DFT results

At the r2SCAN level, Y2PaFe2 (C2/c) shows a formation energy per atom of 0.0 eV/atom.
At the r2SCAN level, Zn3InAlO6 (R3m) shows a formation energy per atom of -2.1 eV/atom.
At the r2SCAN level, Hf$_2$Zr$_3$AlSi$_2$N (C2/c, monoclinic) shows a formation energy per atom of -1.0 eV/atom.
According to r2SCAN, Mg2BeB2C (P-6m2) has a formation energy per atom of -0.1 eV/atom.